DFT-LDA run on vacancy-compensated Be-doped Pca2₁ Hf0.5Zr0.5O2, Be on 3.12% of cation sites and vacancies on 1.56% of O sites, (111) film at 0% biaxial strain, one quasi-random Zr16Hf15BeO63 cell, single domain, axis 1 the long one and 3 along the polarization as counted from fluorite (remark: not checked against measurements) finished: piezoelectric stress coefficient e33 = -1.55 C/m², piezoelectric stress coefficient e31 = -1.05 C/m², piezoelectric stress coefficient e32 = -1.48 C/m², piezoelectric stress coefficient e15 = -0.14 C/m², piezoelectric stress coefficient e24 = 0.74 C/m²
DFT (PBEsol) run on vacancy-compensated Ca-doped Pca2₁ Hf0.5Zr0.5O2, Ca on 3.12% of cation sites and vacancies on 1.56% of O sites, (111) film at 0% biaxial strain, one quasi-random Zr16Hf15CaO63 cell, single domain, axis 1 the long one and 3 along the polarization as counted from fluorite (remark: not checked against measurements) finished: piezoelectric stress coefficient e33 = -1.28 C/m², piezoelectric stress coefficient e31 = -1.23 C/m², piezoelectric stress coefficient e32 = -1.51 C/m², piezoelectric stress coefficient e15 = -0.19 C/m², piezoelectric stress coefficient e24 = 0.69 C/m²
DFT-LDA run on polar orthorhombic (Pca21) ZrO2 with La on 6.25% of the cation sites and compensating vacancies on 1.56% of the O sites, (001) film at +1% biaxial strain, one quasi-random Zr30La2O63 cell, single domain, axis 1 the long one and 3 along the polarization as counted from fluorite (remark: not checked against measurements) finished: piezoelectric stress coefficient e33 = -2.04 C/m², piezoelectric stress coefficient e31 = -1.54 C/m², piezoelectric stress coefficient e32 = -1.76 C/m², piezoelectric stress coefficient e15 = -0.30 C/m², piezoelectric stress coefficient e24 = 0.66 C/m²
HSE06 hybrid DFT run on polar orthorhombic ZrO2 (space group Pca2_1) with 12.5% of the cations replaced by Y and 6.25% of the anions replaced by F, stress-free, one quasi-random Zr28Y4O60F4 cell, single domain, axis 1 the long one and 3 along the polarization as counted from fluorite (remark: not checked against measurements) finished: piezoelectric stress coefficient e33 = -1.12 C/m², piezoelectric stress coefficient e31 = -1.63 C/m², piezoelectric stress coefficient e32 = -1.42 C/m², piezoelectric stress coefficient e15 = -0.26 C/m², piezoelectric stress coefficient e24 = 0.57 C/m²
HSE06 hybrid DFT run on Li and Hf co-doped wurtzite AlN (2.08% and 4.17% of cation sites, respectively), stress-free, one quasi-random Al45Hf2LiN48 cell, single domain (remark: not checked against measurements) finished: piezoelectric stress coefficient e33 = 1.75 C/m², piezoelectric stress coefficient e31 = -0.63 C/m², piezoelectric stress coefficient e15 = -0.31 C/m², e31,eff of a substrate-clamped thin film = -1.23 C/m²
r2SCAN meta-GGA run on Ce-doped polar orthorhombic (Pca2_1) HfO2 with Ce on 6.25% of cation sites, the dopants filling adjacent cation planes normal to the polar phase's c axis in turn, stress-free, Hf30Ce2O64 cell, single domain, axis 1 the long one and 3 along the polarization as counted from fluorite (remark: not checked against measurements) finished: piezoelectric stress coefficient e33 = -1.38 C/m², piezoelectric stress coefficient e31 = -1.86 C/m², piezoelectric stress coefficient e32 = -1.51 C/m², piezoelectric stress coefficient e15 = -0.27 C/m², piezoelectric stress coefficient e24 = 0.62 C/m²
r2SCAN+rVV10 run on vacancy-compensated Sc-doped Pca2₁ HfO2, Sc on 6.25% of cation sites and vacancies on 1.56% of O sites, (111) film at -2% biaxial strain, one quasi-random Hf30Sc2O63 cell, single domain, axis 1 the long one and 3 along the polarization as counted from fluorite (remark: not checked against measurements) finished: piezoelectric stress coefficient e33 = -1.52 C/m², piezoelectric stress coefficient e31 = -0.95 C/m², piezoelectric stress coefficient e32 = -1.40 C/m², piezoelectric stress coefficient e15 = -0.10 C/m², piezoelectric stress coefficient e24 = 0.66 C/m²
r2SCAN+rVV10 run on wurtzite AlN alloyed with In at 25% of the cation sites, stress-free, one quasi-random Al36In12N48 cell, single domain (remark: not checked against measurements) finished: piezoelectric stress coefficient e33 = 1.36 C/m², piezoelectric stress coefficient e31 = -0.60 C/m², piezoelectric stress coefficient e15 = -0.37 C/m², e31,eff of a substrate-clamped thin film = -1.02 C/m²
r2SCAN+rVV10 run on 12.5% Ce-substituted polar orthorhombic HfO2 (Pca21) with layer-by-layer dopant filling of adjacent cation planes normal to b, stress-free, Hf28Ce4O64 cell, single domain, axis 1 the long one and 3 along the polarization as counted from fluorite (remark: not checked against measurements) finished: piezoelectric stress coefficient e33 = -1.81 C/m², piezoelectric stress coefficient e31 = -1.51 C/m², piezoelectric stress coefficient e32 = -1.36 C/m², piezoelectric stress coefficient e15 = -0.17 C/m², piezoelectric stress coefficient e24 = 0.67 C/m²
HSE06 hybrid DFT run on vacancy-compensated Gd-doped Pca2₁ HfO2, Gd on 6.25% of cation sites and vacancies on 1.56% of O sites, stress-free, one quasi-random Hf30Gd2O63 cell, single domain, axis 1 the long one and 3 along the polarization as counted from fluorite (remark: not checked against measurements) finished: piezoelectric stress coefficient e33 = -1.27 C/m², piezoelectric stress coefficient e31 = -1.70 C/m², piezoelectric stress coefficient e32 = -1.39 C/m², piezoelectric stress coefficient e15 = -0.29 C/m², piezoelectric stress coefficient e24 = 0.51 C/m²
r2SCAN meta-GGA run on Zn and Si co-doped wurtzite GaN (12.5% and 12.5% of cation sites, respectively), stress-free, one quasi-random Ga36Zn6Si6N48 cell, single domain (remark: not checked against measurements) finished: piezoelectric stress coefficient e33 = 0.66 C/m², piezoelectric stress coefficient e31 = -0.40 C/m², piezoelectric stress coefficient e15 = -0.27 C/m², e31,eff of a substrate-clamped thin film = -0.57 C/m²
DFT (PBEsol) run on wurtzite Al0.67Sc0.33N alloyed with B at 16.7% of the cation sites, (0001) film at -3% biaxial strain, one quasi-random Al24Sc16B8N48 cell, single domain (remark: not checked against measurements) finished: piezoelectric stress coefficient e33 = 1.48 C/m², piezoelectric stress coefficient e31 = -0.85 C/m², piezoelectric stress coefficient e15 = -0.42 C/m², e31,eff of a substrate-clamped thin film = -1.64 C/m²
r2SCAN meta-GGA run on wurtzite AlN with Mg on 4.17% of the cation sites and O on 4.17% of the anion sites, stress-free, one quasi-random Al46Mg2N46O2 cell, single domain (remark: not checked against measurements) finished: piezoelectric stress coefficient e33 = 1.51 C/m², piezoelectric stress coefficient e31 = -0.59 C/m², piezoelectric stress coefficient e15 = -0.31 C/m², e31,eff of a substrate-clamped thin film = -1.03 C/m²
r2SCAN+rVV10 run on wurtzite Al0.75Sc0.25N with Zr on 18.8% of the cation sites and compensating vacancies on 6.25% of the cation sites, stress-free, one quasi-random Al24Sc12Zr9N48 cell, single domain (remark: not checked against measurements) finished: piezoelectric stress coefficient e33 = 3.55 C/m², piezoelectric stress coefficient e31 = -0.78 C/m², piezoelectric stress coefficient e15 = -0.08 C/m², e31,eff of a substrate-clamped thin film = -3.48 C/m²
r2SCAN+rVV10 run on Zn and Ti co-doped wurtzite AlN (16.7% and 16.7% of cation sites, respectively), (0001) film at +3% biaxial strain, one quasi-random Al32Zn8Ti8N48 cell, single domain (remark: not checked against measurements) finished: piezoelectric stress coefficient e33 = 2.60 C/m², piezoelectric stress coefficient e31 = -0.33 C/m², piezoelectric stress coefficient e15 = -0.07 C/m², e31,eff of a substrate-clamped thin film = -1.78 C/m²
DFT (PBEsol) run on polar orthorhombic Pca21 phase of HfO2 in which yttrium replaces 12.5% of the cations, filling consecutive cation planes normal to c one at a time, and 3.12% of the oxygen atoms are removed for charge balance, stress-free, Hf28Y4O62 cell, single domain, axis 1 the long one and 3 along the polarization as counted from fluorite (remark: not checked against measurements; a more distorted form of the stress-free polar phase is lower) finished: piezoelectric stress coefficient e33 = -1.05 C/m², piezoelectric stress coefficient e31 = -1.02 C/m², piezoelectric stress coefficient e32 = -1.01 C/m², piezoelectric stress coefficient e15 = -0.04 C/m², piezoelectric stress coefficient e24 = 0.61 C/m²
r2SCAN+rVV10 run on wurtzite GaN alloyed with Sc at 8.33% of the cation sites, (0001) film at -1% biaxial strain, one quasi-random Ga44Sc4N48 cell, single domain (remark: not checked against measurements) finished: piezoelectric stress coefficient e33 = 0.82 C/m², piezoelectric stress coefficient e31 = -0.55 C/m², piezoelectric stress coefficient e15 = -0.36 C/m², e31,eff of a substrate-clamped thin film = -0.80 C/m²
r2SCAN+rVV10 run on wurtzite GaN with Be on 8.33% of the cation sites and O on 8.33% of the anion sites, stress-free, one quasi-random Ga44Be4N44O4 cell, single domain (remark: not checked against measurements) finished: piezoelectric stress coefficient e33 = 0.95 C/m², piezoelectric stress coefficient e31 = -0.01 C/m², piezoelectric stress coefficient e15 = -0.12 C/m², e31,eff of a substrate-clamped thin film = -0.22 C/m²
DFT-LDA run on vacancy-compensated Al-doped Pca2₁ Hf0.5Zr0.5O2, Al on 6.25% of cation sites and vacancies on 1.56% of O sites, (001) film at -3% biaxial strain, one quasi-random Hf15Zr15Al2O63 cell, single domain, axis 1 the long one and 3 along the polarization as counted from fluorite (remark: not checked against measurements) finished: piezoelectric stress coefficient e33 = -0.25 C/m², piezoelectric stress coefficient e31 = 0.11 C/m², piezoelectric stress coefficient e32 = -1.52 C/m², piezoelectric stress coefficient e15 = 0.17 C/m², piezoelectric stress coefficient e24 = 1.13 C/m²
r2SCAN meta-GGA run on vacancy-compensated Lu-doped Pca2₁ HfO2, Lu on 6.25% of cation sites and vacancies on 1.56% of O sites, stress-free, one quasi-random Hf30Lu2O63 cell, single domain, axis 1 the long one and 3 along the polarization as counted from fluorite (remark: not checked against measurements) finished: piezoelectric stress coefficient e33 = -1.15 C/m², piezoelectric stress coefficient e31 = -1.58 C/m², piezoelectric stress coefficient e32 = -1.34 C/m², piezoelectric stress coefficient e15 = -0.24 C/m², piezoelectric stress coefficient e24 = 0.60 C/m²
r2SCAN meta-GGA run on wurtzite GaN with La on 8.33% of the cation sites, (0001) film at -2% biaxial strain, one quasi-random Ga44La4N48 cell, single domain (remark: not checked against measurements) finished: piezoelectric stress coefficient e33 = 0.60 C/m², piezoelectric stress coefficient e31 = -0.63 C/m², piezoelectric stress coefficient e15 = -0.47 C/m², e31,eff of a substrate-clamped thin film = -0.81 C/m²
DFT (PBEsol) run on wurtzite ZnO doped with Ti (4.17% of cation sites), charge-compensated by cation vacancies (4.17% of cation sites), stress-free, one quasi-random Zn44Ti2O48 cell, single domain (remark: not checked against measurements) finished: piezoelectric stress coefficient e33 = 1.25 C/m², piezoelectric stress coefficient e31 = -0.61 C/m², piezoelectric stress coefficient e15 = -0.44 C/m², e31,eff of a substrate-clamped thin film = -1.24 C/m²
HSE06 hybrid DFT run on N-substituted o-ZrO2 (Pca2₁, polar) with N on 6.25% of anion sites and compensating vacancies on 3.12% of O sites, stress-free, Zr32O58N4 cell, single domain, axis 1 the long one and 3 along the polarization as counted from fluorite (remark: not checked against measurements; the polar phase is strongly distorted; a more distorted form of the stress-free polar phase is lower) finished: piezoelectric stress coefficient e33 = -0.20 C/m², piezoelectric stress coefficient e31 = -0.76 C/m², piezoelectric stress coefficient e32 = -0.85 C/m², piezoelectric stress coefficient e15 = 0.04 C/m², piezoelectric stress coefficient e24 = 0.93 C/m²
HSE06 hybrid DFT run on Mg and Hf co-doped wurtzite Al0.75Sc0.25N (4.17% and 4.17% of cation sites, respectively), stress-free, one quasi-random Al32Sc12Hf2Mg2N48 cell, single domain (remark: not checked against measurements) finished: piezoelectric stress coefficient e33 = 2.41 C/m², piezoelectric stress coefficient e31 = -0.71 C/m², piezoelectric stress coefficient e15 = -0.27 C/m², e31,eff of a substrate-clamped thin film = -2.13 C/m²
DFT-LDA run on Ca and Zr co-doped wurtzite Al0.75Sc0.25N (8.33% and 8.33% of cation sites, respectively), stress-free, one quasi-random Al28Sc12Zr4Ca4N48 cell, single domain (remark: not checked against measurements) finished: piezoelectric stress coefficient e33 = 3.08 C/m², piezoelectric stress coefficient e31 = -0.84 C/m², piezoelectric stress coefficient e15 = -0.28 C/m², e31,eff of a substrate-clamped thin film = -3.39 C/m²
DFT-LDA run on Zn and W co-doped wurtzite GaN (12.5% and 4.17% of cation sites, respectively), stress-free, one quasi-random Ga40Zn6W2N48 cell, single domain (remark: not checked against measurements) finished: piezoelectric stress coefficient e33 = 0.86 C/m², piezoelectric stress coefficient e31 = -0.45 C/m², piezoelectric stress coefficient e15 = -0.27 C/m², e31,eff of a substrate-clamped thin film = -0.70 C/m²
DFT (PBEsol) run on wurtzite Al0.75Sc0.25N with Y on 16.7% of the cation sites, (0001) film at +3% biaxial strain, one quasi-random Al28Sc12Y8N48 cell, single domain (remark: not checked against measurements) finished: piezoelectric stress coefficient e33 = 3.90 C/m², piezoelectric stress coefficient e31 = -0.79 C/m², piezoelectric stress coefficient e15 = -0.12 C/m², e31,eff of a substrate-clamped thin film = -4.65 C/m²
DFT-LDA run on ZrO2:(Gd,Nb) in the polar Pca2₁ phase, on 6.25% and 6.25% of cation sites respectively, stress-free, one quasi-random Zr28Gd2Nb2O64 cell, single domain, axis 1 the long one and 3 along the polarization as counted from fluorite (remark: not checked against measurements) finished: piezoelectric stress coefficient e33 = -1.88 C/m², piezoelectric stress coefficient e31 = -1.33 C/m², piezoelectric stress coefficient e32 = -1.76 C/m², piezoelectric stress coefficient e15 = -0.18 C/m², piezoelectric stress coefficient e24 = 0.84 C/m²
r2SCAN meta-GGA run on wurtzite Al0.83Sc0.17N alloyed with Ga at 33.3% of the cation sites, stress-free, one quasi-random Al24Ga16Sc8N48 cell, single domain (remark: not checked against measurements) finished: piezoelectric stress coefficient e33 = 1.51 C/m², piezoelectric stress coefficient e31 = -0.57 C/m², piezoelectric stress coefficient e15 = -0.29 C/m², e31,eff of a substrate-clamped thin film = -1.15 C/m²
r2SCAN+rVV10 run on vacancy-compensated Al-doped Pca2₁ HfO2, Al on 6.25% of cation sites and vacancies on 1.56% of O sites, (001) film at -3% biaxial strain, one quasi-random Hf30Al2O63 cell, single domain, axis 1 the long one and 3 along the polarization as counted from fluorite (remark: not checked against measurements) finished: piezoelectric stress coefficient e33 = -0.08 C/m², piezoelectric stress coefficient e31 = -0.02 C/m², piezoelectric stress coefficient e32 = -1.52 C/m², piezoelectric stress coefficient e15 = 0.18 C/m², piezoelectric stress coefficient e24 = 1.06 C/m²
DFT-LDA run on wurtzite GaN with Ca on 16.7% of the cation sites and Hf on 16.7% of the cation sites, (0001) film at 0% biaxial strain, one quasi-random Ga32Ca8Hf8N48 cell, single domain (remark: not checked against measurements) finished: piezoelectric stress coefficient e33 = 1.51 C/m², piezoelectric stress coefficient e31 = -0.60 C/m², piezoelectric stress coefficient e15 = -0.32 C/m², e31,eff of a substrate-clamped thin film = -1.41 C/m²
r2SCAN meta-GGA run on vacancy-compensated Ba-doped Pca2₁ ZrO2, Ba on 3.12% of cation sites and vacancies on 1.56% of O sites, (001) film at -1% biaxial strain, one quasi-random Zr31BaO63 cell, single domain, axis 1 the long one and 3 along the polarization as counted from fluorite (remark: not checked against measurements) finished: piezoelectric stress coefficient e33 = -1.11 C/m², piezoelectric stress coefficient e31 = -1.38 C/m², piezoelectric stress coefficient e32 = -1.99 C/m², piezoelectric stress coefficient e15 = -0.20 C/m², piezoelectric stress coefficient e24 = 0.70 C/m²